Calculated properties

| Crystal | Space group | System | Functional | Remark | Result |
|---|---|---|---|---|---|
| rhombohedral CaSc2FeSe6 | R-3 | - | GGA-PBEsol | - | magnetic moment per atom 0.2 μB per atom |
| tetragonal Y2Zn2Tl | P4/mbm | - | GGA-PBEsol | - | E_f -0.4 eV/atom |
| rhombohedral Rb3VSeTe3 | R3m | at the lattice parameters of Rb3NbSeTe3 | PET-OMat-S (machine-learned potential) | - | bulk modulus 9 GPa |
| tetragonal Mn2Cu9Sb | P4/mmm | external pressure of 4.5 GPa | r2SCAN meta-GGA | - | magnetic moment per atom 0.7 μB per atom |
| rhombohedral SnPb4Se4Te | R3m | - | r²SCAN+rVV10 | - | average electron effective mass 0.14 mₑ |
| orthorhombic LaCoIn4 | Cmcm | - | SevenNet-l3i5 (machine-learned potential) | - | polycrystalline shear modulus in the Voigt-Reuss-Hill approximation 13.74 GPa; E_Hill 38.44 GPa; ν_VRH 0.398; isotropic aggregate VP 3.241 km s⁻¹; transverse elastic wave velocity in the polycrystal 1.332 km s⁻¹; θD^el 156.7 K |
| rhombohedral Ba3Sc4O9 | R-3 | -1% biaxial strain parallel to (0001) | HSE06+BSE | doubtful: the cell's symmetry or starting geometry may have kept it from a lower structure | lowest direct exciton binding energy 0.572 eV |
| L12 ScPd3 | Pm-3m | - | DFT-LDA | - | near-Fermi-level density of states (DOS, window half-width ≈ 0.4 eV) 0.699 states/eV per atom |
| tetragonal Lu2BiO2 | I4/mmm | - | HSEsol | - | near-Fermi-level density of states (DOS, window half-width ≈ 0.2 eV) 0.090 states/eV per atom |
| hexagonal CaAgBi | P63mc | - | r²SCAN+SOC | - | calculated Eg 0.0 eV |
| orthorhombic lithium nitridoferrate(II) (Li4FeN2) | Immm | - | DFT-LDA | doubtful: this method may have relaxed the cell to another structure than the given one | average volume per atom 11 Å³ per atom |
| monoclinic Ti3Te4 | C2/m | external pressure of 4.5 GPa | HSE06 hybrid DFT | - | near-Fermi-level density of states (DOS, window half-width ≈ 0.2 eV) 0.307 states/eV per atom |